Computed values

Ca₂Mn₄N₂AsP in Amm2
functional: HSE
remark: not the ground state
net magnetization: 1.12 μB/atom

InAl₅As₃Sb₃ in P3m1
functional: HSE
lowest zone-center optical phonon frequency (negative if imaginary): 35.11 cm^-1

MgCd3S4 in P3m1, -1.5% uniaxial strain along [0001]
functional: SCAN+rVV10
total energy per atom referenced to zero strain: 1.214 meV per atom
axial stress under uniaxial loading (tensile positive): -0.906 GPa

Ba3ZrSn2O9 in P-3m1
functional: vdW-DF3-opt1
volume per atom: 14.4 Å3/atom

scandium indium selenide ScInSe₃ in P2₁/m
functional: GGA-PBEsol
mass density: 4.939 g/cc
average nearest-neighbour interatomic distance: 2.579 Å
a: 6.779 Å
b-axis lattice constant: 3.973 Å
cell parameter along the c axis: 10.35 Å
conventional-cell β: 106.9 degrees

strontium vanadium zinc fluoride SrVZnF₆ in P312
functional: HSE
remark: without LO-TO splitting
top zone-centre optical mode: 436 cm^-1

CsK3SSe in R3m
functional: AM05
remark: doubtful: it includes the strain energy of another functional's geometry
ΔE_mix vs. R3̄m Cs₄SSe and R3̄m K₄SSe: 16.98 meV per atom

beryllium mercury zinc selenide BeHg₂Zn₂Se₅ in I4̄m2, +1.2% axial strain in the [100] direction
functional: PET-OMAD-S+D3(BJ) (machine-learned potential)
remark: without LO-TO splitting
top zone-centre optical mode: 481 cm^-1